Simulation summary

According to DFT-PBEsol, tin at the coincidence-lattice interface between the (110) face of Mo and the (001) face of TiN (0.84 nm² of interface per solute atom, surface cell ratio 12:10, relative rotation 26.2°, residual TiN strain -1.9% / -4.1%) (remark: not checked against measurements; an idealized interface, with no sites tried inside the TiN) has a lowest segregation energy, referenced to a substitutional site in bulk Mo (negative values favour segregation) of -0.63 eV. At the DFT-PBEsol level, Cu at the [1-10] Σ11 (332) symmetric tilt grain boundary in bcc Mo (Γ = 1/0.93 atoms/nm²) (remark: the same calculation in r2SCAN missed its lab check) shows a lowest segregation energy, referenced to a substitutional site in bulk Mo (negative values favour segregation) of -0.96 eV.